Simulation summary

| formula | space group | functional | lattice thermal conductivity at 300 K by Slack's formula [W/(m K)] |
|---|---|---|---|
| KAsH2 | C2 | Slack's formula on r2SCAN's elastic constants | 1.6 |
| As1 Ni1 Sc1 | F-43m | Slack's formula on r2SCAN+rVV10's elastic constants | 33.9 |
| GaRhO3 | P63/mmc | Slack's formula on r2SCAN's elastic constants | 13.7 |
| Ba4 Br6 O2 | P6₃mc | Slack's formula on r2SCAN+rVV10's elastic constants | 0.3 |
| Fe1 P1 S1 | P2₁/c | Slack's formula on r2SCAN's elastic constants | 65.8 |
| PdAu2O4 | Cmmm | Slack's formula on r2SCAN's elastic constants | 1.3 |
| Ba4GeTe2 | I-42d | Slack's formula on r2SCAN's elastic constants | 1.7 |
| B2 Be1 O5 Zn1 | P2₁/c | Slack's formula on r2SCAN's elastic constants | 5.4 |